DFT results

hybrid DFT (HSE06) predicts that monoclinic Ag3 Al2 Ga1 Se6 (C2) (remark: doubtful: it includes the strain energy of another functional's geometry) has a mixing enthalpy with respect to P-4m2 AgAlSe2 and P-4m2 AgGaSe2 of 0.570 meV atom⁻¹.